Simulation summary

| Formula | Symmetry | Case | Theory | Remark | Result |
|---|---|---|---|---|---|
| orthorhombic Hg4SeTe3 | Pmn2_1, orthorhombic | neutral interstitial hydrogen atom (H_{i}), 32-atom simulation cell, with respect to the elemental phases | PET-MAD-S 1.6 (machine-learned potential) | - | ΔEf 0.53 eV |
| Zn3InFeO6 | R3m | neutral O vacancy (site 4 of 6), 33-atom cell, from the pure elements | DFT (r2SCAN) | not the ground state; doubtful: it includes the strain energy of another functional's geometry | ΔEf 4.16 eV |
| MgZrRhAl | F-43m | Cd substituting for Al, 1 in 8 | PBEsol+D3(BJ)-ATM | - | substitution energy E_sub 1.19 eV |
| orthorhombic LiAgCuPS4 | Aem2, orthorhombic | - | WC | - | calculated E_gap 1.70 eV |
| tetragonal La2CdZnAs2O2 | P-4m2, tetragonal | oxygen-site phosphorus (P_{O}) (site 1 of 2), 1/16 substitution | hybrid DFT (HSE06) | - | calculated E_gap (HOMO-LUMO) 0.000 eV |
| (100)-oriented tetragonal RbLiWO4 surface | I-4, tetragonal | film thickness 8.6 Å | SG4 | doubtful: it includes the strain energy of another functional's geometry | specific surface energy 0.25 J/m² |
| (100)-oriented monoclinic CsClF2 surface | C2/m, monoclinic | film thickness 12.5 Å | hybrid DFT (HSE06) | - | calculated E_gap 5.74 eV |
| monoclinic Ba2P7Br | P2_1/m, monoclinic | phosphorus-site germanium (Ge_{P}) (site 5 of 5), 1/28 substitution | hybrid DFT (HSE06) | - | calculated largest energy gap near the Fermi level 0.738 eV; calculated E_gap (HOMO-LUMO) 0.738 eV; total magnetic moment per cell 1 μ_B; maximum local spin moment 0.230 μ_B |
| tetragonal Hf4Ni3P8 | P-4m2, tetragonal | - | hybrid DFT (HSE06) | - | DOS within ~0.4 eV of EF 0.241 states/eV per atom |
| In2Ga6P7As | R3m | Cd substituting for Ga (site 6 of 6), 1 in 18 | DFT (LDA) | - | calculated largest energy gap near the Fermi level 0.513 eV; calculated E_gap (HOMO-LUMO) 0.000 eV |
| orthorhombic Rh3Sn | Fmmm, orthorhombic | - | DFT (r2SCAN) | - | unit-cell edge length a 5.643 Å; lattice parameter b 5.644 Å; c-axis length 7.586 Å; ρ_calc 11.75 g cm⁻³; ⟨dNN⟩ 2.753 Å; Sn–neighbour distance averaged over the 12 closest atoms 2.776 Å |
| tetragonal Ti2NiPtAl10 | I4/mmm, tetragonal | - | EAM (force field) | doubtful: it relaxed to a cell whose proportions differ from the given one's by over 8% | VRH shear modulus G 21.62 GPa; Young's modulus E in the Hill approximation 58.74 GPa; highest Gamma-point phonon wavenumber of the calculated cell 320.7 cm-1; ν_VRH 0.359; vL (polycrystal) 4.812 km/s; polycrystalline shear wave velocity 2.259 km/s |
| (001)-oriented tetragonal La2AsSe surface | I4_1/amd, tetragonal | film thickness 9.1 Å | rev-vdW-DF2 | doubtful: it includes the strain energy of another functional's geometry | specific surface energy 0.73 J/m² |
| tetragonal MnNi5Sb | P4/mmm, tetragonal | neutral antimony on the nickel site (Sb_{Ni}) (12-fold site), 28 atoms/cell | DFT-PBEsol | - | DOS within ~0.4 eV of EF 0.796 states/eV per atom; spin polarization around the Fermi energy 8.44 %; total magnetic moment per cell 17.25 μ_B; maximum local spin moment 3.055 μ_B |
| cubic BaPbHfZrO6 | F-43m, cubic | - | DFT (LDA) | doubtful: it includes the strain energy of another functional's geometry | alloy formation enthalpy from the Fm-3m parent compounds BaPbHf2O6 and BaPbZr2O6 -0.123 meV atom⁻¹ |
| (100)-oriented tetragonal CaGa4 surface | I4/mmm, tetragonal | film thickness 8.6 Å | DFT (LDA) | - | E_vac − EF 4.18 eV |
| (100)-oriented tetragonal MnGa3 surface | P4_2/mnm, tetragonal | film thickness 9.2 Å | DFT-PBEsol | doubtful | magnetic moment per atom 0.14 μB per atom |
| zinc-blende gallium phosphide | F-43m, cubic | phosphorus-site chlorine (Cl_{P}), 1/16 substitution | r²SCAN+SOC | doubtful: it includes the strain energy of another functional's geometry | substitution energy E_sub 2.44 eV |
| cubic Fe2Al3Si | Fd-3m, cubic | aluminum-site thallium (Tl_{Al}), 1/12 substitution | MS-B86bl | doubtful: it includes the strain energy of another functional's geometry | substitution energy E_sub 2.07 eV |
| monoclinic ZrSn3Te4S4 | P2/m, monoclinic | - | rev-vdW-DF2 | - | DOS within ~0.4 eV of EF 0.311 states/eV per atom; alloy formation enthalpy from the P2/m parent compounds ZrSn3S8 and ZrSn3Te8 15.14 meV atom⁻¹ |
| tetragonal CaNbPd6 | P4/mmm, tetragonal | calcium-site magnesium (Mg_{Ca}), 1/4 substitution | DFT (r2SCAN) | - | DOS within ~0.4 eV of EF 0.401 states/eV per atom |
| monoclinic RuIr2Co | Cm, monoclinic | - | optB88-vdW | - | DOS within ~0.2 eV of EF 1.256 states/eV per atom; Fermi velocity averaged over the Fermi surface 3.339 10⁵ m/s; spin polarization around the Fermi energy 10.58 %; maximum local spin moment 0.989 μ_B |
| monoclinic MnCoO4 | C2/m, monoclinic | atomically thin sheet, 2 layers thick | HISS | - | magnetic moment per atom 0.67 μB per atom |
| Mg2ZnCdS3Se | P4/mmm | - | WC | - | DOS within ~0.4 eV of EF 0.092 states/eV per atom |